{"compound": "α-cristobalite SiO₂(101) with a single-silanol density of 4.9 nm⁻²", "system": "loss peak (mostly the antisymmetric C-H stretch of CH3 bonded to Si) in the infrared difference spectrum (after less before, reacting groups only, field normal to the surface, 20 cm-1 line width) of the step O-SiMe3* + SiH(NMe2)3 → O-SiH(NMe2)2* + SiMe3(NMe2) (earlier: SiMe3(NMe2) binds at O-H and loses NMe2 as HNMe2), 1.6 nm² per periodic cell", "method": "r2SCAN+rVV10", "remark": "not checked against measurements; the product may have lower forms", "infrared intensity lost (per cell, as that of one line of the same height) [km/mol]": 10}